First-principles data

| formula | symmetry | theory | result |
|---|---|---|---|
| YMg14Mn | Amm2 | DFT-r2SCAN | calculated VBM–CBM gap 0.00 eV |
| AsLa<sub>6</sub>S<sub>2</sub>Te<sub>3</sub> | C2/m, No. 12 | r²SCAN+rVV10 | unscreened Drude ħω_p 2.65 eV; minimum unscreened ħω_p over polarizations 1.89 eV; lowest-energy plasmon 1.84 eV; width of the transparent region above the plasmon frequency 0.00 eV; α<sub>s</sub> (opaque sample) 55 %; T<sub>vis</sub> of a 10 nm film 73 % |
| F<sub>8</sub>FrNp<sub>2</sub> | C2/m, No. 12 | r²SCAN+U | saturation magnetic polarisation J<sub>s</sub> 0.44 T; Fermi-level spin polarization 100 % |
| Ge<sub>2</sub>O<sub>7</sub>Sn<sub>2</sub> | P-1, No. 2 | DFT-r2SCAN | occupation n_4p per Ge atom 1.0; normalized first moment of the occupied Ge 4p projected density of states about the VBM -5.52 eV; occupation n_2p per O atom 5.0; normalized first moment of the occupied O 2p projected density of states about the VBM -3.94 eV |